Calculations on MgAg2SiSe4 (I-4, no. 82) (constrained to the MgAg2SiS4 lattice) with EV93 yield a mean electronic dielectric constant ε_∞ of 6.435, a zero-frequency electronic refractive index (directional average) of 2.537 and an extraordinary minus ordinary refractive index of -0.094.
Calculations on tetradymite-type Sb2SeTe2 (at 4 GPa) with PBEsol+D3(BJ)-ATM yield a lowest optical phonon frequency at Γ (imaginary shown as negative) of 61.42 1/cm.
Calculations on Zn2PbSeS3 (Cm) with r2SCAN+SOC yield a ΔE_f of -0.56 eV atom⁻¹.
Calculations on Mg2Pb4TeSSe4 (C2/m, no. 12) with GGA-PBEsol yield a lowest optical phonon frequency at Γ (imaginary shown as negative) of 31.28 1/cm.
Calculations on RuPtO4 (Cmmm, no. 65) (at 6 GPa) with optPBE-vdW yield a cell volume per atom of 10.8 Å3/atom.
With HSE12s, we obtain for L12 Ni3Ge (remark: without LO-TO splitting) an ω_max(Γ) of 299 1/cm.
With PET-MAD-S 1.6 (machine-learned potential), we obtain for Cu2In4SbPTe4 (C222) a shear modulus (VRH average) of 20.90 GPa, a VRH Young's modulus of 54.89 GPa, a Voigt-Reuss-Hill Poisson ratio ν_VRH of 0.313, a longitudinal sound speed in the polycrystalline material of 3.661 km/s, a polycrystalline transverse sound velocity of 1.909 km/s and an elastic Debye temperature θ_D of 204.3 K.
With SevenNet-0+D3(BJ) (machine-learned potential), we obtain for BeHg3S2Se2 (Fmm2, no. 42) ((001) biaxial strain, ε = +1%) (remark: without LO-TO splitting) an ω_max(Γ) of 498 1/cm.
With r2SCAN+SOC, we obtain for MgIr2ZnGa2 (P-3m1) a cell volume per atom of 14.5 Å3/atom.
Calculations on Ga4AlAs3Sb2 (R3m, no. 160) with HSE yield a ΔE_f of -0.37 eV atom⁻¹.
With GAM, we obtain for SrCu3 (R-3m, no. 166) an electronic DOS in a window of about ±0.2 eV centered on the Fermi energy of 0.414 states/eV per atom and an average v_F of 7.103 10⁵ m/s.
With r2SCAN+D3(BJ)-ATM, we obtain for Hf2Se4IBr3 (P1) a cell volume per atom of 28.9 Å3/atom.